Computed values

Au5Ag4 (I4/mmm, No. 139), neutral missing silver atom (V_Ag), calculated in a cell of 27 atoms | LDA | density of states within about 0.4 eV of the Fermi level: 0.259 states/eV per atom
MnPt7 (I4/mmm, No. 139), substitutional magnesium impurity at the manganese site (Mg_Mn), substitution level 1/4 | HSE06 | density of states within about 0.4 eV of the Fermi level: 0.634 states/eV per atom | spin polarisation near the Fermi level: -22.56 % | largest spin moment on one atom: 4.500 μB
ScV2AlO6 (R3, No. 146), substitutional germanium impurity at the aluminum site (Ge_Al), substitution level 1/4 | PBEsol | density of states within about 0.4 eV of the Fermi level: 0.453 states/eV per atom | spin polarisation near the Fermi level: 97.96 % | net spin moment of the cell: 17 μB | largest spin moment on one atom: 1.695 μB
Ca2Pd4Ga3Sb (P-4m2, No. 115) | SG4 | density of states within about 0.4 eV of the Fermi level: 0.466 states/eV per atom
Ta2NbAl9 (I4/mmm, No. 139) | OFR2 | density of states within about 0.4 eV of the Fermi level: 0.174 states/eV per atom
Hf2Mn3Ge (R-3m, No. 166), neutral missing manganese atom (V_Mn), calculated in a cell of 24 atoms | r2SCAN | density of states within about 0.4 eV of the Fermi level: 0.848 states/eV per atom | spin polarisation near the Fermi level: -34.73 % | net spin moment of the cell: 26.32 μB | largest spin moment on one atom: 3.364 μB
MnFe3Co3Pt (P4mm, No. 99), neutral antisite cobalt on the iron sublattice (Co_Fe) (next to 2 Co, 6 Fe, 2 Mn and 2 Pt), calculated in a cell of 32 atoms | PBEsol (remark: not the ground state) | density of states within about 0.4 eV of the Fermi level: 1.269 states/eV per atom | spin polarisation near the Fermi level: -6.82 % | net spin moment of the cell: 60.51 μB | largest spin moment on one atom: 2.960 μB
RuI3 (P6_3/mcm, No. 193), substitutional iron impurity at the ruthenium site (Fe_Ru), substitution level 1/6 | r2SCAN+rVV10 (remark: doubtful: the cells may be in different spin or electronic states, so their differences needn't come from the stated change) | density of states within about 0.4 eV of the Fermi level: 0.633 states/eV per atom
HfTiZr2O2 (Pm, No. 6) | HISS+SOC | density of states within about 0.4 eV of the Fermi level: 0.224 states/eV per atom | energy of mixing from HfZrO and TiZrO in the P3m1 structure: 8.852 meV/atom
Rh2WO6 (P4_2/mnm, No. 136) | LDA+U | density of states within about 0.4 eV of the Fermi level: 0.334 states/eV per atom
Ni2In3 (P-3m1, No. 164) | LDA | density of states within about 0.4 eV of the Fermi level: 0.352 states/eV per atom
Sc8SnSb5 (I-4, No. 82) | r2SCAN+SOC | density of states within about 0.4 eV of the Fermi level: 0.924 states/eV per atom